Calculated properties

## rutile MgF2, rhodium substitutional on magnesium
r2SCAN results
remark: the spin is unsure
unpaired-electron count n_unp at a net charge of +2: 1
unpaired-electron count n_unp at a net charge of +1: 0.0
unpaired-electron count n_unp at a net charge of 0: 1
unpaired-electron count n_unp at a net charge of -1: 2
on-site magnetic moment of Rh in the +2 charge state, integrated over the PAW sphere: 0.76 μB
on-site magnetic moment of Rh in the 0 charge state, integrated over the PAW sphere: 0.89 μB

## zircon-type ZrSiO4, chlorine interstitial
r2SCAN results
remark: the spin is unsure; a lower state may be missing
unpaired-electron count n_unp at a net charge of +4: 1
unpaired-electron count n_unp at a net charge of +3: 0.0
unpaired-electron count n_unp at a net charge of +1: 0.0
unpaired-electron count n_unp at a net charge of -1: 0.0
unpaired-electron count n_unp at a net charge of -2: 1
on-site magnetic moment of Cl in the +4 charge state, integrated over the PAW sphere: 0.28 μB

## ordered Ga0.875Al0.125As (No. 216), calcium substitutional on gallium, ordered alloy, 24g site, CN = 4 (As), mean bond 2.46 Å
r2SCAN results
unpaired-electron count n_unp at a net charge of 0: 1
unpaired-electron count n_unp at a net charge of -1: 0.0
on-site magnetic moment of Ca in the 0 charge state, integrated over the PAW sphere: 0.03 μB

## GeAsSe (No. 52), phosphorus interstitial
r2SCAN+rVV10 results
remark: the spin is unsure; a lower state may be missing; the guest may have taken a host atom's site
unpaired-electron count n_unp at a net charge of +1: 0.0

## ordered In0.25Al0.75P (No. 215), germanium substitutional on phosphorus, ordered phase of the alloy
r2SCAN results
remark: the spin is unsure
unpaired-electron count n_unp at a net charge of 0: 1
unpaired-electron count n_unp at a net charge of -1: 0.0
on-site magnetic moment of Ge in the 0 charge state, integrated over the PAW sphere: 0.21 μB

## ordered Ga0.75Al0.25P (No. 215), lithium substitutional on aluminum, ordered phase of the alloy
r2SCAN results
remark: the spin is unsure
unpaired-electron count n_unp at a net charge of +4: 0.0
unpaired-electron count n_unp at a net charge of 0: 2
unpaired-electron count n_unp at a net charge of -1: 1
unpaired-electron count n_unp at a net charge of -2: 0.0

## normal spinel MgAl2O4, lithium substitutional on aluminum
r2SCAN results
unpaired-electron count n_unp at a net charge of -1: 1
unpaired-electron count n_unp at a net charge of -2: 0.0

## orthorhombic perovskite PbZrO3 (No. 55), nitrogen substitutional on oxygen, 4f site with 2 Zr neighbours at a mean 2.05 Å
r2SCAN results
unpaired-electron count n_unp at a net charge of +5: 0.0
unpaired-electron count n_unp at a net charge of +2: 1
unpaired-electron count n_unp at a net charge of +1: 0.0
unpaired-electron count n_unp at a net charge of -1: 0.0